First-principles data

Crystal	Space group	System	Functional	Remark	Result
O vacancy near the interface of Hf0.5Zr0.5O2/SiO2 on the (001) surface of Si	-	0.1 Å into the amorphous SiO2 from interface 2, the first interface of SiO2 with Hf0.5Zr0.5O2, total charge +2, reaction: H in the O vacancy + H on a nearby anion → the vacancy + H2	HISS	one path at one site in one model; not checked against measurements	energy of reaction (final minus initial state) -0.87 eV
non-crystalline InGaZnO4 formed by cooling at 270 kelvin per picosecond	-	O atom (bonded to 1 In, 1 Ga and 1 Zn; 3.00 Å from the defect) at interstitial H (charge +1; as a hydroxyl; nearest metals In at 2.5 Å, Zn at 2.5 Å, Zn at 2.7 Å, Zn at 2.7 Å and In at 2.7 Å)	r2SCAN	such values missed their lab check; a learned potential made the glass	¹⁷O quadrupole coupling constant (C_Q) 5.13 MHz; η (EFG) 0.41
C	Fd-3m	Cl on C's site	HSE06	the host's gap may be too narrow	charge-state transition level (2+/1+) referenced to the VBM 1.41 eV; charge-state transition level (2+/1+) under the CBM 3.89 eV; charge-state transition level (1+/0) referenced to the VBM 2.57 eV; charge-state transition level (1+/0) under the CBM 2.73 eV; charge-state transition level (0/1-) referenced to the VBM 3.85 eV; charge-state transition level (0/1-) under the CBM 1.45 eV
wurtzite Al0.67Sc0.33N alloyed with La at 8.33% of the cation sites	-	(0001) film at +2% biaxial strain, one quasi-random Al28Sc16La4N48 cell, single domain	r²SCAN+rVV10	-	piezoelectric tensor component e33 at fixed internal coordinates -0.43 C/m²; e33 − e33^(0), with e33^(0) the clamped-ion term 3.37 C/m²; C33 (clamped-ion) 329 GPa
CCHCHO adsorbed on Ru(0001)	-	-	optB88-vdW//rev-vdW-DF2	the same calculation in rev-vdW-DF2 missed its lab check	ΔE_form with CH4, H2O and H2 gases as the energy reference 2.65 eV
vanadium-doped 2H-MoSe2 (P63/mmc) at a doping concentration of 2.0×10²¹ cm⁻³ (12.5% of Mo sites)	-	bulk layered crystal, periodic array of neutral dopants, at the undoped r2SCAN+rVV10 lattice, no spin-orbit coupling	TASK on r²SCAN+rVV10 geometries	the same calculation in HSE06 missed its lab check; the sampled k-points may miss some valleys	hole optical mass in the jellium-doped pure host at equal carrier density 1.03 m0; unscreened plasmon energy of the undoped host at matched hole density in a homogeneous neutralizing background 1.64 eV
Sn-doped monoclinic ZrO2 (P21/c) with 6.25% of cation sites doped and uncompensated O vacancies on 1.56% of O sites	-	stress-free, one quasi-random Zr30Sn2O63 cell	r2SCAN	not checked against measurements	average low-frequency dielectric constant at constant strain 20.7; ε_∞ (mean) 4.95; smallest eigenvalue of the static ε_r tensor at zero strain change 17.0; middle eigenvalue of the static dielectric tensor at fixed strain 21.6; largest principal static dielectric constant at fixed strain 23.5
heavily doped Si (Fd-3m) with B substituting for 0.463% of the host atoms (2.3×10²⁰ cm⁻³)	-	periodic array of neutral dopants, at the undoped r2SCAN lattice, no spin-orbit coupling	LAK on r²SCAN geometries	the same calculation in HSE06 missed its lab check	calculated hole-induced band gap change in the pristine host (jellium model, equal carrier density) 0.005 eV; hole optical mass in the jellium-doped pure host at equal carrier density 0.349 m0; unscreened plasmon energy of the undoped host at matched hole density in a homogeneous neutralizing background 0.952 eV
gas-phase reaction cyclo[C(CH2CH3)CH2CH2CH2CH2CH] → cyclo[C(CH2CH3)CH2CH2CH2CHCH] + H	-	-	r²SCAN-D4//PBE0-D3(BJ)	not checked against measurements	enthalpy of reaction at 298 K 319.6 kJ/mol
atomic O adsorbed on TiN(111), with a full layer of NH in the places of the next N	-	coverage 1.08 per nm²	vdW-DF2	an idealized termination; a bond of the surface opens	shortest interfacial O-Ti bond, adsorbate O to substrate Ti 1.67 Å
GaAs	-	arsenic-on-gallium antisite defect (As_{Ga}), in its lowest form at each charge	HSE06	-	thermodynamic transition level ε(+1/0) relative to the valence band maximum at a hydrostatic volumetric strain of -1.5% 0.834 eV; thermodynamic transition level ε(+1/0) relative to the valence band maximum at a hydrostatic volumetric strain of +1.5% 0.796 eV; (+1/0) charge transition level above the VBM at -2% biaxial strain in the (001) plane 0.752 eV; (+1/0) charge transition level above the VBM at +2% biaxial strain in the (001) plane 0.640 eV; CTL (+1/0) referenced to the valence band edge at -1% strain, uniaxial loading along [110] 0.759 eV; CTL (+1/0) referenced to the valence band edge at +1% strain, uniaxial loading along [110] 0.769 eV
clean Si(001)-2×1	-	band of the Si-H stretch of SiH bonded to three Si (one mode per cell) at the reacting site after the step Si2H6(g) → Si2H5* + H* (at neighbouring atoms of two dimers in one row (bare Si and bare Ge)), 2.4 nm² cell	PBEsol	not checked against measurements; the product may have lower forms	infrared band strength per cell for out-of-plane polarisation 9.1 km/mol
amorphous HfO2 sandwiched between TiN(001) electrodes with 5.2 additional O atoms/nm²	-	Ti atom (bonded to 2 O at 1.74 to 1.86 Å and 2 N at 1.96 to 2.00 Å; 1.6 Å from the defect's centre; 1.0 Å outside the electrode's outer plane) at a Ti vacancy (in the electrode's outer plane) in a stack	r2SCAN	one small model of the interface; the stack has a lower, rebuilt form; atoms move off their sites	Bader atomic charge Q_B(Ti) in the electronic ground state 2.19 e
θ-Al2O3	C2/m	vacancy of Al next to a vacancy of O, charge +1, spin 1, on the Al site with 4 O at a mean 1.77 Å and the O site with 3 Al at a mean 1.83 Å, about C1 symmetry, nucleus: Al with 6 O at 1.82 to 1.95 Å, part of the defect, 3.57 Å from the atom with the most spin	HSE06	-	²⁷Al quadrupolar coupling constant 5.96 MHz; quadrupole asymmetry parameter 0.51; integrated spin magnetization in the atom's Voronoi volume -0.009 electrons; integrated s spin density inside the atomic PAW sphere -0.003 electrons; p-orbital spin population in the atom's PAW sphere -0.004 electrons; d-orbital spin population in the atom's PAW sphere -0.002 electrons
Y+Ta co-substituted Hf0.5Zr0.5O2 with the tetragonal P42/nmc structure (cation-site fractions: 3.12% Y, 3.12% Ta)	-	stress-free, one quasi-random Hf15Zr15YTaO64 cell	r²SCAN+rVV10	-	effective coordination number of tantalum 4.5; average first-shell bond length of Ta 1.942 Å; effective coordination number of oxygen 3.3; average first-shell bond length of O 2.142 Å
Pt(111) with an adatom	-	reaction Pt* + 2 HCl(g) + 2 NH3(g) → PtCl2(NH3)2(g) + H2(g) at the added Pt atom (originally bonded to 3 Pt), 1.67 nm² cell	rev-vdW-DF2//r²SCAN+rVV10	not checked against measurements; its electronic state is in doubt; r2SCAN+rVV10's magnetism here may be an artefact	energy change of the overall reaction per etched atom -1.76 eV